Relaxed structures from a DFT study of an ordered monolayer of the carboxylic acid C7H6O2 (R-COOH → RCOO* + H*, R = phenyl, H* on a surface anion) on bare monoclinic ZrO2(-111)

They can include metastable forms, forms that only their symmetry keeps from distorting, and reference structures, such as a clean host or a free molecule. Many lattices were held, and may come from another functional. Learned potentials proposed many of the starting structures, and made any amorphous part.

A slab (14 C, 12 H, 28 O and 12 Zr atoms), relaxed in rev-vdW-DF2 with the first 12 atoms held:
66
Lattice="6.3199 3.705 0 -5.6504 3.705 0 0 0 36" pbc="T T F"
O -3.968 3.232 1
O 5.032 4.147 1.446
O -1.214 4.237 1.537
Zr -2.443 2.347 1.899
O 2.582 4.364 1.926
O 1.8 2.027 2.142
Zr 3.832 2.599 2.155
Zr 0.589 0.353 2.428
Zr 0.657 3.833 2.431
O 0.226 5.848 2.948
O -0.562 2.257 3.149
O -3.377 3.098 3.498
O 3.761 2.953 4.139
O 1.043 3.898 4.528
O 0.256 0.316 4.751
Zr -0.111 5.777 5.071
Zr -0.267 2.304 5.336
O -1.396 4.166 5.262
Zr -3.36 3.558 5.513
O -2.228 1.725 5.568
Zr 2.815 3.857 5.775
O 1.815 1.87 6.12
O 1.647 5.686 6.299
O 4.543 2.958 6.646
O -0.281 2.695 7.398
O -3.017 3.535 7.743
O 2.512 3.814 7.911
Zr 1.475 1.759 8.253
O 0.203 0.168 8.449
Zr 1.959 5.763 8.512
O 0.024 5.161 8.625
Zr 4.522 3.246 8.692
Zr -1.242 3.63 9.016
O -2.387 5.443 9.31
O -2.332 1.595 9.459
O 0.52 2.676 9.845
H -2.319 1.627 10.441
O 1.677 6.025 10.645
O 5.261 3.229 10.821
H 0.54 2.67 10.864
O -1.653 3.611 11.141
C 0.697 6.509 11.335
H 2.623 1.606 12.264
C -0.986 3.534 12.26
O 0.131 2.963 12.365
H 2.522 5.174 12.801
C 0.869 6.56 12.807
H 4.878 4.222 13.102
C -2.657 5.106 13.271
C -1.611 4.188 13.445
C 1.881 5.807 13.42
C 5.667 3.648 13.589
H 1.652 2.779 14.214
C 2.454 2.058 14.375
C -1.128 3.916 14.733
C 2.042 5.851 14.801
H -0.318 3.194 14.853
C 5.846 3.706 14.967
H 2.826 5.256 15.277
H 5.193 4.337 15.575
C 1.208 6.662 15.574
C 2.937 1.783 15.657
C -1.686 4.557 15.836
H 2.507 2.295 16.523
H 1.346 6.709 16.657
H -1.31 4.341 16.84
